| Formula | Space group | Theory | Shear modulus G [GPa] | Elastic modulus (E) [GPa] |
|---|---|---|---|---|
| ZnHf2Zr3Ta2O16 | P1, no. 1 | r²SCAN | 87 | 227 |
| pyrochlore scandium pyrogermanate | - | r2SCAN+rVV10 | 139 | 350 |
| CaBeSi | P6_3/mmc, no. 194 | r²SCAN | 57 | 133 |
| NiCoO3 | R-3, no. 148 | r2SCAN+U | 105 | 272 |
| Zr2CN | P6_3/mmc, no. 194 | GGA-PBEsol | 178 | 432 |
| MgNiP2O7 | Cc, no. 9 | r2SCAN+U | 54 | 140 |
| Ca4HoO(BO3)3 | Cm, no. 8 | r²SCAN | 45 | 120 |
| Ti3Ru3AsP2 | P3, no. 143 | r²SCAN | 96 | 251 |